HSE06@PBE predicts that Mg5ZnO6 [P2/m, monoclinic] (-3.6% [001] uniaxial strain, lateral dimensions fixed) has a calculated band gap of 5.6 eV.
DFT (PBE) predicts that WMo6C7 [Cm, monoclinic] ((100) plane strained biaxially by +2%, remaining dimensions unchanged) has a density of states within about 0.4 eV of the Fermi level of 0.236 states/eV per atom and a mean in-plane stress, positive in tension of 15.22 GPa.
GFN1-xTB (tight binding) gives InGa3Al2P6 [Pm, monoclinic] a shear modulus (Hill average) of 36.02 GPa, a Young's modulus (Hill average) of 92.49 GPa, a Poisson's ratio (Hill average) of 0.284, a Vickers hardness (empirical estimate) of 5.439 GPa, a longitudinal speed of sound in a polycrystal of 5.871 km/s and a transverse speed of sound in a polycrystal of 3.226 km/s.
DFT (r2SCAN) predicts that InGa3AlP5 [R3m, rhombohedral] (+1.5% biaxial strain parallel to (0001)) has a mean electron effective mass of 0.19 electron masses.
DFT (LDA) gives Fe2CoPd [Cmcm, orthorhombic] (remark: doubtful: it includes the strain energy of another functional's geometry) a formation energy of 0.1 eV per atom.
DFT (LDA) predicts that KLaTi2O6 [P4/mmm, tetragonal] (-2% biaxial strain parallel to (001)) has a strain normal to the (001) plane of 1.472 %.
SevenNet-0 (machine-learned potential) predicts that Ba2TiSnO6 [P4/mmm, tetragonal] (-0.75% [100] uniaxial strain) has an energy relative to the unstrained cell of 0.525 meV/atom and a uniaxial stress, positive in tension of -1.638 GPa.
DFT (PBEsol) predicts that ordered Sc0.5Al0.5N [R-3m, rhombohedral] has a volume of 10 Å³ per atom.
DFT (PBE) gives LuNi5Sn [Pnma] a lattice constant a of 7.974 Å, a lattice constant b of 4.816 Å and a lattice constant c of 10.19 Å.
PBE+D3(BJ) gives TaReS3Se [P3m1, trigonal] a density of states within about 0.2 eV of the Fermi level of 0.702 states/eV per atom, a spin polarisation near the Fermi level of 11.48 % and a largest spin moment on one atom of 0.161 μB.
DFT (r2SCAN) gives a 2D slab of Zr3Se4S2 an ionization potential of 6.1 eV.
optB88-vdW gives RuCuAl4 [I422, tetragonal] a volume of 16 Å³ per atom.